Simulation summary

Crystal; Symmetry; Functional; Volume [Å³/atom]
rhombohedral BaBiF6; R-3m; SevenNet-l3i5 (machine-learned potential); 16.9